Computed values

## KNbF$_6$ (P4$_2$/mcm), start: r²SCAN, carriers: electrons
G0W0@r²SCAN results
remark: or more
largest principal electron effective mass (G₀W₀): 50 m_e